Simulation summary

A (100) film of Ba3AuAg3 (about 11 Å thick (on the ordered crystal's own axes), with Zn for the outermost Ag) was studied in HISS+SOC, where its theoretical energy gap equals 0.00 eV.

Ac2SiBr2 (P-3m1) was studied in LDA, where its theoretical energy gap equals 0.32 eV.

AuSb (R-3m) was studied in rev-vdW-DF2, where its theoretical energy gap equals 0.00 eV.

Ti4CuGaN2 (P-6m2) was studied in HSE06, where its theoretical energy gap equals 0.00 eV.

the Sc3P2(010) surface (Pnma) (d_slab = 5.6 Å) was studied in r2SCAN, where its theoretical energy gap equals 0.00 eV.

Within r2SCAN+SOC, the LuIrSn(10-10) surface (P-62m) (d_slab = 6.4 Å) is found to have a theoretical energy gap of 0.00 eV.

Within HISS, MoCo2Al (P4/mmm) is found to have a theoretical energy gap of 0.00 eV.

Within HISS, the In3BiTe4(100) surface (I4/mmm) (d_slab = 15.6 Å) is found to have a theoretical energy gap of 0.00 eV.

A (100) film of LaAg4Al2 (thickness: approx. 10 Å, indexing: ordered cell, substitution: Li for outermost Ag) was studied in PBEsol, where its theoretical energy gap equals 0.00 eV.

Within HSE06, the SnSeTe(110) surface (C2/m) (d_slab = 3.8 Å) is found to have a theoretical energy gap of 1.84 eV.

Within HISS, a (11-20) film of rubidium hexafluororuthenate(V) (RbRuF6) (≈8 Å thick, F → Br substitution at the outermost F sites) is found to have a theoretical energy gap of 2.42 eV.

Within LDA, the (110) surface of MgRuGa (I4mm) (9.0 Å film) is found to have a theoretical energy gap of 0.00 eV.

The (100) surface of Ta7Nb (I4/mmm) (9.3 Å film) was studied in r2SCAN, where its theoretical energy gap equals 0.00 eV.

The (11-20) surface of InVSe2 (P-6m2) (8.2 Å film) was studied in HSE06, where its theoretical energy gap equals 0.00 eV.

the YRh4Ge2(001) surface (P42/mnm) (d_slab = 7.7 Å) was studied in r2SCAN, where its theoretical energy gap equals 0.00 eV.

rhombohedral lanthanum cobaltite was studied in MS1, where its theoretical energy gap equals 1.07 eV. As measured, it has a band gap of 0.3 eV.